DFT results

Crystal & Symmetry & Case & Functional & Density of states within about 0.2 eV of the Fermi energy [states/eV per atom] \\
\hline
CoNi3Ge2Si2 & P4mm & ε_[001] = +0.8%, uniaxial & PBE+rVV10L & 0.220 \\